Computed values

According to DFT-HSE06, Eu on Al's site in amorphous Al2O3 (mean over sites) (remark: this method failed its lab check; a learned potential made the glass) has a charge-state transition level (1-/0) referenced to the VBM of 3.78 eV and a charge-state transition level (1-/0) under the CBM of 1.68 eV.
At the DFT-HSE06 level, interstitial O in amorphous LaAlO3 (mean over sites) (remark: this method failed its lab check; a learned potential made the glass) shows a charge-state transition level (0/1+) referenced to the VBM of 0.97 eV, a charge-state transition level (0/1+) under the CBM of 4.30 eV, a charge-state transition level (1-/0) referenced to the VBM of 2.38 eV, a charge-state transition level (1-/0) under the CBM of 2.88 eV, a charge-state transition level (2-/1-) referenced to the VBM of 1.56 eV and a charge-state transition level (2-/1-) under the CBM of 3.70 eV.